DFT results

(100) Ba<sub>2</sub>ClP<sub>7</sub> surface [P2<sub>1</sub>/m, #11], Cl-terminated, with Ba and 2 P beneath, from the bulk band edges by r2SCAN+rVV10 -> electron affinity (EA) 3.28 eV
(100) Bi<sub>6</sub>Cr<sub>2</sub>O<sub>15</sub> surface [Ccc2, #37], terminated by a half layer of O, with O and O beneath, from the bulk band edges by r²SCAN -> electron affinity (EA) 4.34 eV
(110) CuGaSe<sub>4</sub>Si surface [I-4, #82], terminated by a half layer of SiSe<sub>2</sub>, with CuGaSe<sub>2</sub> beneath, from the bulk band edges by HSE -> electron affinity (EA) 3.87 eV
TeSe5 [C2], (100) surface, ending in 2 Se over TeSe, from the bulk band edges by HSE -> electron affinity (EA) 4.05 eV
CsEuBr<sub>3</sub> (cesium europium bromide) [Pnma, #62], (100)-oriented surface, terminated by 2 Br, with Cs beneath, from the bulk band edges by r2SCAN+rVV10 -> electron affinity (EA) 2.41 eV
(001) Be<sub>2</sub>CuGaSe<sub>4</sub> surface [I-42m, #121], terminated by a half layer of Be, with 2 Se beneath, from the bulk band edges by r²SCAN -> electron affinity (EA) 3.12 eV
(010) Ba<sub>3</sub>PtS<sub>2</sub> surface [Immm, #71], Ba<sub>3</sub>PtS<sub>2</sub>-terminated, with Ba<sub>3</sub>PtS<sub>2</sub> beneath, from the bulk band edges by HSE -> electron affinity (EA) 1.93 eV
CdIn<sub>2</sub>S<sub>4</sub> (cadmium indium sulfide) [Fd-3m, #227], (100)-oriented surface, terminated by a half layer of Cd, with 2 S beneath, from the bulk band edges by HSE -> electron affinity (EA) 4.54 eV
(101) CrF<sub>4</sub>Sr surface [I4/mcm, #140], F-terminated, with Cr beneath, from the bulk band edges by HSE -> electron affinity (EA) 1.76 eV
Mg6GeO8 [Fm-3m], (100) surface, ending in Mg2GeO4 over O, from the bulk band edges by HSE -> electron affinity (EA) 0.88 eV
(100) Cl<sub>2</sub>O<sub>7</sub>Pr<sub>2</sub>Ta<sub>2</sub> surface [C2/m, #12], terminated by Cl (out of OCl), with Pr, O (out of OCl) and O beneath, from the bulk band edges by r²SCAN (remark: 4f levels left out) -> electron affinity (EA) 4.43 eV
(0001) ordered WSe<sub>0.5</sub>S<sub>1.5</sub> surface [P-6m2, #187], S-terminated, with W, S and Se beneath, from the bulk band edges by HSE -> electron affinity (EA) 3.99 eV
SnO (tin monoxide) [Pmn2<sub>1</sub>, #31], (130)-oriented surface, SnO-terminated, with SnO beneath, from the bulk band edges by r2SCAN+rVV10 -> electron affinity (EA) 3.02 eV [observed: SnO (P4/nmm): electron affinity = 3.8 eV (printed film about 4 nm thick, UPS)]
(111) half-Heusler GdPtSb surface, Gd-terminated, with Pt beneath, from the bulk band edges by r²SCAN -> electron affinity (EA) 2.31 eV
ZnP<sub>4</sub>O<sub>11</sub> (zinc ultraphosphate) [P-1, #2], (010)-oriented surface, terminated by a half layer of O, with O, a half layer of O and P<sub>2</sub>O<sub>2</sub> beneath, from the bulk band edges by r²SCAN -> electron affinity (EA) 4.31 eV
(112) La<sub>5</sub>MnO<sub>16</sub>Os<sub>3</sub> surface [P-1, #2], terminated by a half layer of O, with O beneath, from the bulk band edges by r2SCAN+U -> electron affinity (EA) 4.12 eV
(110) Se<sub>5</sub>SnSr<sub>4</sub> surface [I4, #79], terminated by a half layer of SnSe, with SrSe beneath, from the bulk band edges by r2SCAN+rVV10 -> electron affinity (EA) 2.64 eV
(100) Al<sub>2</sub>S<sub>2</sub>Te surface [I4<sub>1</sub>md, #109], Al-terminated, with S and Al<sub>2</sub>Te<sub>2</sub>S<sub>2</sub> beneath, from the bulk band edges by HSE -> electron affinity (EA) 2.08 eV
BaSeO3 [P21/m], (001) surface, ending in O over Se, from the bulk band edges by r²SCAN -> electron affinity (EA) 1.31 eV
CuMg2GaS4 [I-42m], (110) surface, ending in Mg2S2 over CuGaS2, from the bulk band edges by r²SCAN -> electron affinity (EA) 3.33 eV
(10-10) 8H-silicon carbide surface, terminated by SiC (out of Si<sub>3</sub>C<sub>3</sub>), with Si<sub>2</sub>C<sub>2</sub> (out of Si<sub>3</sub>C<sub>3</sub>) and Si<sub>2</sub>C<sub>2</sub> beneath, from the bulk band edges by r²SCAN -> electron affinity (EA) 3.84 eV [observed: SiC (6H, P63mc): electron affinity = 3.45 eV]
BaLa2MnS5 [I4/mcm], (101) surface, ending in S over BaMn, from the bulk band edges by HSE -> electron affinity (EA) 2.64 eV
gugiaite (BeCa<sub>2</sub>O<sub>7</sub>Si<sub>2</sub>), (100)-oriented surface, CaO-terminated, with SiO beneath, from the bulk band edges by HSE -> electron affinity (EA) -1.27 eV
(111) Ag<sub>2</sub>CdSSe<sub>3</sub>Sn surface [Cm, #8], Ag-terminated, with Se beneath, from the bulk band edges by HSE -> electron affinity (EA) 5.07 eV
K<sub>4</sub>CdCl<sub>6</sub> (potassium hexachlorocadmate) [R-3c, #167], (01-12)-oriented surface, Cl-terminated, with 2 K beneath, from the bulk band edges by HSE -> electron affinity (EA) 2.27 eV
(001) AgCu<sub>2</sub>Se<sub>4</sub>Ta surface [P-42m, #111], terminated by a half layer of Ag, with 2 Se beneath, from the bulk band edges by r2SCAN+rVV10 -> electron affinity (EA) 2.68 eV
(110) CaHfO<sub>5</sub>Si surface [C2/c, #15], O-terminated, with CaSiO, O and O beneath, from the bulk band edges by HSE -> electron affinity (EA) 1.22 eV
(114) alpha-mercuric iodide surface, I-terminated, with Hg beneath, from the bulk band edges by r2SCAN+rVV10 -> electron affinity (EA) 5.04 eV
NiNb2O6 [P42/mnm], (001) surface, ending in half a plane of NiO2 over NbO2, from the bulk band edges by HSE -> electron affinity (EA) 3.45 eV
(010) wurtz-stannite Cu<sub>2</sub>MnSe<sub>4</sub>Si surface, terminated by 2 Se, with 2 Cu beneath, from the bulk band edges by r²SCAN -> electron affinity (EA) 3.78 eV
Sr2Pt(OH)8 [P21/c], (100) surface, ending in H over O, H and O, from the bulk band edges by r²SCAN -> electron affinity (EA) 2.13 eV
Ba3Ta2O8 [R-3m], (01-12) surface, ending in O over Ba, from the bulk band edges by r²SCAN -> electron affinity (EA) 0.57 eV